Computed values

DFT (r2SCAN) predicts that Ca4YPt5 (P4/mmm, no. 123) has an average Bader volume per Ca atom of 12.6 Å^3, an average Bader volume per Y atom of 13.9 Å^3 and an average Bader volume per Pt atom of 29.0 Å^3.

r²SCAN+rVV10 predicts that RaUS3 (Pnma, no. 62) has an average Bader volume per Ra atom of 31.6 Å^3, an average Bader volume per U atom of 19.3 Å^3 and an average Bader volume per S atom of 31.3 Å^3.

r²SCAN+rVV10 predicts that Rb3Cd2Br7 (I4/mmm, no. 139) has an average Bader volume per Rb atom of 30.3 Å^3, an average Bader volume per Cd atom of 16.4 Å^3 and an average Bader volume per Br atom of 39.5 Å^3.

DFT (r2SCAN) gives La6Cu2Sn7 (C2/m, no. 12) an average Bader volume per La atom of 25.8 Å^3, an average Bader volume per Cu atom of 17.1 Å^3 and an average Bader volume per Sn atom of 33.9 Å^3.

DFT (r2SCAN) predicts that V4Ru3Ir (Pmmm, no. 47) has an average Bader volume per V atom of 9.2 Å^3, an average Bader volume per Ru atom of 17.5 Å^3 and an average Bader volume per Ir atom of 19.5 Å^3.

DFT (r2SCAN) predicts that Mg4TiZn5 (P4/mmm, no. 123) has an average Bader volume per Mg atom of 6.4 Å^3, an average Bader volume per Ti atom of 12.5 Å^3 and an average Bader volume per Zn atom of 26.0 Å^3.

DFT (r2SCAN) gives Li3Sr2US6 (C2/m, no. 12) an average Bader volume per Li atom of 4.1 Å^3, an average Bader volume per Sr atom of 18.7 Å^3, an average Bader volume per U atom of 18.1 Å^3 and an average Bader volume per S atom of 34.6 Å^3.

DFT (r2SCAN) predicts that Cs2AgYF6 (Fm-3m, no. 225) has an average Bader volume per Cs atom of 34.3 Å^3, an average Bader volume per Ag atom of 19.2 Å^3, an average Bader volume per Y atom of 12.0 Å^3 and an average Bader volume per F atom of 16.0 Å^3.

r²SCAN+rVV10 gives Mg(SCN)2·4H2O (P21/c, no. 14) an average Bader volume per N atom of 20.3 Å^3, an average Bader volume per H atom of 2.2 Å^3, an average Bader volume per Mg atom of 4.6 Å^3, an average Bader volume per C atom of 11.7 Å^3, an average Bader volume per O atom of 18.6 Å^3 and an average Bader volume per S atom of 31.0 Å^3.

r²SCAN+U gives RbMgPuBr6 (P-31c, no. 163) an average Bader volume per Rb atom of 30.4 Å^3, an average Bader volume per Mg atom of 6.0 Å^3, an average Bader volume per Pu atom of 21.7 Å^3 and an average Bader volume per Br atom of 42.5 Å^3.

DFT (r2SCAN) predicts that BaCu2SnGe (P4/nmm, no. 129) has an average Bader volume per Ba atom of 25.1 Å^3, an average Bader volume per Cu atom of 17.1 Å^3, an average Bader volume per Sn atom of 25.7 Å^3 and an average Bader volume per Ge atom of 22.9 Å^3.

DFT (r2SCAN) gives CaTaBO5 (C2/c, no. 15) an average Bader volume per Ca atom of 11.8 Å^3, an average Bader volume per Ta atom of 8.8 Å^3, an average Bader volume per B atom of 1.3 Å^3 and an average Bader volume per O atom of 13.3 Å^3.

r²SCAN+rVV10 gives CsAgThTe3 (Cmcm) an average Bader volume per Cs atom of 38.6 Å^3, an average Bader volume per Ag atom of 23.2 Å^3, an average Bader volume per Th atom of 23.6 Å^3 and an average Bader volume per Te atom of 45.1 Å^3.

DFT (r2SCAN) gives Sr3Zn4Ge2 (C2/m, no. 12) an average Bader volume per Sr atom of 20.2 Å^3, an average Bader volume per Zn atom of 24.0 Å^3 and an average Bader volume per Ge atom of 32.4 Å^3.

DFT (r2SCAN) gives VPd3Pt4 (C2/m, no. 12) an average Bader volume per V atom of 9.1 Å^3, an average Bader volume per Pd atom of 14.1 Å^3 and an average Bader volume per Pt atom of 16.6 Å^3.

r²SCAN+rVV10 predicts that CsCdAsS3 (P21/c, no. 14) has an average Bader volume per Cs atom of 39.0 Å^3, an average Bader volume per Cd atom of 19.6 Å^3, an average Bader volume per As atom of 20.2 Å^3 and an average Bader volume per S atom of 32.2 Å^3.